DFT results

fluorinated monoclinic HfO2(001), with 7.6 bridging F per nm², F atom (bonded to 2 Hf of the surface) of reacted NF3 (split into NO (with O from the slab, with no bond to the surface) and 3 × F (on Hf)), coverage 0.95 per nm² by r2SCAN+rVV10 (remark: one of several forms of this termination; the surface is metastable, as it has a lower form; other products may be lower) -> shortest bond length F-Hf (to the surface) 2.05 Å, longest bond length F-Hf (to the surface) 2.12 Å, height above the adsorbate-free surface's top heavy atom -0.2 Å